First-principles data

LAK predicts that V_N in a TiN(111)/a-HfO2/TiN(111) stack with 5.2 extra O atoms per nm² (1.1 Å inside the electrode from interface 1, at a site bonded to 6 Ti, 8.6×10¹³ per cm²) (remark: one site in one model; includes a wider rearrangement of the stack; the oxide holds a little charge at the Fermi level; only its sign was checked against measurements) has a change in the barrier to electrons at the gate electrode (positive when the effective work function goes up) of -0.02 eV.
transition-state theory on r2SCAN+rVV10 (no better than guessing on published processes) gives the initial uptake of bis(ethylcyclopentadienyl)ruthenium after the inhibitor hexanethiol (100 Pa; a layer with a one-molecule gap in each cell wherever it stays) on pristine TiN(100) compared to amorphous Si3N4 bearing NH2 (4.3 nm⁻²) and NH (4.3 nm⁻²) (precursor at 10 Pa) (remark: this method missed its lab check on sticking probabilities; first steps on ideal surfaces, not a film's selectivity; one patch of a glass that a learned potential made; the slab has a lower form; this approach missed its lab check on selectivity; uptake on Si3N4 is rough; uptake on TiN(100) may be too low) a lg of the uptake rate on TiN(100) relative to that on Si3N4, at 150 °C of -11.2, a lg of the uptake rate on TiN(100) relative to that on Si3N4, at 250 °C of -9.0 and a lg of the uptake rate on TiN(100) relative to that on Si3N4, at 350 °C of -7.4.
rev-vdW-DF2//r2SCAN+rVV10 predicts that the reaction AlI2* + F* + HI(g) → AlI3* + HF(g) at a top Al atom (originally bonded to 5 F) on α-AlF3(01-12), five-coordinated site (1.92 nm² cell) (remark: not checked against measurements; a state may be metastable) has a ligand uptake energy (negative = exothermic) of 1.38 eV.
DFT-r2SCAN predicts that interstitial titanium (Ti_i) diffusion in nickel monosilicide (space group Pnma, No. 62) (axes b < a < c) has a QTAIM charge of Ti in the ground-state configuration of 1.30 e, a magnetic moment of Ti in the lowest-energy state of 0.0 Bohr magnetons, a relaxation volume in the lowest-energy state of 20.9 Å³, a d_min(Ti-Si) in the lowest-energy configuration of 2.46 angstrom and a d_min(Ti-Ni) in the lowest-energy configuration of 2.46 angstrom.
transition-state theory on rev-vdW-DF2//r2SCAN+rVV10 (no better than guessing on published processes) predicts that the initial uptake of MoCl5 after the inhibitor bis(dimethylamino)dimethylsilane (100 Pa; a full layer wherever it stays) on bare Mo(110) versus amorphous SiO2 with 4.1 OH per nm² (precursor at 10 Pa) (remark: this method missed its lab check on sticking probabilities; first steps on ideal surfaces, not a film's selectivity; one patch of a glass that a learned potential made; the slab has a lower form; this approach missed its lab check on selectivity; uptake on Mo(110) is rough) has a log10 of the uptake selectivity for Mo(110) over SiO2 (ratio of rates) at 250 °C of 9.2.
DFT-r2SCAN predicts that the Σ89 (13 3 0)[001] symmetric tilt grain boundary in bcc Mo has a maximum interstitial hole radius (hole center to nearest nucleus) of 2.31 angstrom.
DFT-r2SCAN predicts that Cu3AsSe4 (space group I-42m, No. 121) (r2SCAN structure) has a resistivity–mean free path product for transport along a, constant-λ approximation of 46.1 ×10⁻¹⁶ Ω m², a ρλ along the c axis at constant λ of 56.5 ×10⁻¹⁶ Ω m² and a resistivity-mean free path product ρλ in the constant-λ approximation (from the orientationally averaged conductivity) of 49.1 ×10⁻¹⁶ Ω m².
DD-r2SCAN predicts that an oxygen interstitial adjacent to a nitrogen interstitial in 4H-carborundum (in its lowest form at each charge) (remark: not checked against measurements) has a transition level ε(+2/+1) measured from the VBM of 0.56 eV, a pressure coefficient of the (+2/+1) transition level relative to the valence band maximum of 3 meV/GPa and a rate of change with pressure of EC − ET for the (+2/+1) level of 0 meV/GPa.
HSE06 on r2SCAN+rVV10 geometries predicts that Gd:HfO2 in the antipolar Pbca phase, 6.25 cation% Gd, with compensating V_O on 1.56% of O sites (stress-free, one quasi-random Hf30Gd2O63 cell) (remark: not checked against measurements; 4f levels left out) has a computed band gap (counting any defect levels) of 5.56 eV.
HSE06-D3(BJ)//r2SCAN+rVV10 predicts that the reaction Mo(CO)5* + H2 → Mo(CO)5(H2) (which leaves the surface) on amorphous MoO3 with 4.1 OH per nm² (a model of molybdenum's native oxide), carrying the product of Mo(CO)6 → Mo(CO)5* + CO (1.46 nm² cell) (remark: not checked against measurements; from a constrained structure, not a true saddle; one patch of a glass that a learned potential made; the precursor's own reaction is doubtful) has an activation barrier relative to the adsorbed state of 0.43 eV and an apparent barrier (transition state vs. separated reactants) of 0.25 eV.
DFT-r2SCAN predicts that gallium-doped SiGe (F-43m) with a dopant concentration of 8.7×10²⁰ atoms/cm³ (3.7% of the germanium replaced) (ordered alloy, periodic array of neutral dopants, at the undoped r2SCAN lattice, no spin-orbit coupling) (remark: the same calculation in HSE06 missed its lab check) has a computed band-gap change ΔEg for jellium hole doping of the pure host to the same carrier concentration of 0.019 eV, an optical effective mass m*_opt of the dopant-free host with as many holes and a uniform neutralizing background of 0.326 mₑ and a bare plasma frequency ωp of the pristine host at equal hole density in a uniform neutralising background of 1.92 eV.
rev-vdW-DF2 predicts that the reaction Ir(EtCp)(cod)* → Ir(cyclo[CCH2CH2CHCHCH2CH2CH])(EtCp)* + H* on Ir(211) (cod: 1,5-cyclooctadiene) (remark: this method missed its lab check) has a reaction barrier measured from the adsorbed reactant of 0.26 eV and a saddle-point energy with respect to the gaseous reactant of -4.09 eV.
r2SCAN+rVV10 predicts that polar orthorhombic (Pca21) ZrO2 with Bi on 18.8% of the cation sites and compensating vacancies on 4.69% of the O sites (stress-free, one quasi-random Zr26Bi6O61 cell) (remark: a more distorted form of the stress-free polar phase is lower) has a mean static dielectric constant at fixed strain of 29.0, a long-axis (a) static dielectric constant, strain-clamped of 24.9, a strain-clamped static dielectric constant εbb of 29.5 and an ε33^S (static, polar axis c) of 32.7.
rev-vdW-DF2 predicts that RuCp2 adsorbed on bare Ti(0001) (coverage 0.84 per nm², intact) (remark: the same calculation in r2SCAN+rVV10 missed its lab check; the program warned about an electronic state; partly dissociated, with a bond stretched by over 18%; at best metastable, as a reacted form is lower in r2SCAN+rVV10) has an adsorption energy (negative if bound) of -4.38 eV.
transition-state theory with Eckart tunneling on ωB97M-V//ωB97X-D3(BJ) gives the gas-phase reaction TiCl4 + CH3OH → Ti(CH3O)Cl3 + HCl (remark: this method missed its lab check on rates) a log10 k at 100 °C (high-pressure limit, k in cm³ molecule⁻¹ s⁻¹) of -16.4, a log10 k at 200 °C (high-pressure limit, k in cm³ molecule⁻¹ s⁻¹) of -15.8, a log10 k at 300 °C (high-pressure limit, k in cm³ molecule⁻¹ s⁻¹) of -15.4 and a log10 k at 400 °C (high-pressure limit, k in cm³ molecule⁻¹ s⁻¹) of -15.0.
HSE06-D3(BJ)//r2SCAN+rVV10 with a CCSD(T) cluster correction predicts that the etch step (*O)2SiCl2 + HCl(g) + H2O(g) → (*O)SiCl3 + *OH + H2O(g) (HCl breaking the Si-O back bond, with H2O as the proton's relay; once the site has reacted with 1 HCl) on a-SiO2 (4.1 OH/nm²) (at the Si that starts bonded to O at 1.60, O at 1.61, Cl at 2.02 and Cl at 2.04 Å, whose 1.61 Å bond breaks, 1.45 nm² cell) (remark: not checked against measurements; one patch of a glass that a learned potential made; one site of one small amorphous model; the surface is metastable, as it has a lower form) has a combined adsorption energy E_ads of both molecules in the pre-reaction complex (negative if favourable) of -0.99 eV, a ΔE_rxn with reactants and products at infinite separation of 0.00 eV, a reaction energy before product desorption (relative to isolated reactants) of -0.50 eV and a desorption energy E_des of the volatile product of 0.50 eV.
ωB97M(2)//PBE0-D3(BJ) predicts that the gas-phase reaction Nb(NtBu)(OtBu)3 → Nb(NtBu)(OH)(OtBu)2 + Me2C=CH2 (remark: not checked against measurements) has a Δ‡H at 298 K (one step) of 243.8 kJ/mol.
DD-PBE0 on r2SCAN geometries predicts that an extra Cs atom in amorphous SiO2 (charge +1, Fermi level at mid-gap, mean over cells' lowest sites) (remark: not checked against measurements; a learned potential made the glass) has a solution energy referenced to the isolated Cs atom of -3.80 eV.
RPBE//rev-vdW-DF2 gives SiCl3I* → SiCl2I* + Cl* on the Si-terminated tetragonal WSi2(112) surface (remark: the reactant is unbound in this method, so this means little) a reaction barrier measured from the adsorbed reactant of 0.65 eV.
LAK gives La5Cu4P4O4Cl2 (space group I4/mmm, No. 139) (r2SCAN structure) an average Fermi velocity of 4.60 ×10⁵ m/s.
DFT-r2SCAN gives an O atom (bonded to 2 Ga and 1 Zn; 2.78 Å from the defect) at an O vacancy holding two H (charge +2; as one H on metal and a hydroxyl; the missing O was bonded to 2 Ga and 1 Zn; nearest metals Ga at 1.8 Å, Ga at 1.9 Å, Zn at 2.5 Å, Zn at 3.9 Å and Ga at 3.9 Å) in amorphous InGaZnO4 (a-InGaZnO4) (remark: such values missed their lab check; a learned potential made the glass) an electric quadrupole coupling constant C_Q of the O-17 nucleus of 4.71 MHz and an EFG asymmetry parameter η of 0.67.
r2SCAN on HSE06 geometries predicts that a fluorine interstitial in bixbyite diindium trioxide (space group Ia-3, No. 206) (charge 0, spin 1/2, about C1 symmetry, nucleus: O with 3 In at 2.11 to 2.27 Å and 1 F at 2.26 Å, with the most spin) (remark: in a test radical the isotropic part was over 25% off the all-electron value) has a Fermi contact hyperfine coupling a_iso of ¹⁷O of -99.8 MHz and a ¹⁷O anisotropic HFCC A_aniso (A∥ = A_iso + 2A_aniso) of -121 MHz.
PBE0-D3(BJ) on r2SCAN+rVV10 geometries gives the reaction Si-N + H2 → Si-H + H-N of one molecule with one Si-N bond in Si28B24N54C8H10 model of amorphous SiBCN with 8 at.% hydrogen (at one 1.86 Å bond picked for a low transition state, with the attacked Si bonded to 3 N and 1 C, and the leaving N to 3 Si at angles of 107° and 119° to the bond) (remark: the glass is a bond-switching model; this glass's gap and easiest reactions may be those of defects) a computed Eg (Γ point, unreacted cell without the molecule) of 4.30 eV, a computed reactant-state energy gap of the cell at the Gamma point (molecule alongside) of 4.30 eV, a computed E_LUMO − E_HOMO at Γ for the TS cell of 4.32 eV and a computed supercell band gap at Γ in the product state of 4.34 eV.
harmonic transition-state theory on RPBE//rev-vdW-DF2 gives the reaction Cu(hfac)* → Cu(CF3C(O)CC(CF3)O)* + H* on Cu(111) (hfac: hexafluoroacetylacetonate) a log10 of the forward rate coefficient in s⁻¹ at 200 °C of -19.8, a log10 of the forward rate coefficient in s⁻¹ at 300 °C of -14.0, a log10 of the forward rate coefficient in s⁻¹ at 400 °C of -9.9 and a log10 of the reverse reaction rate per site in s⁻¹ at unit coverages and 300 °C of -0.9.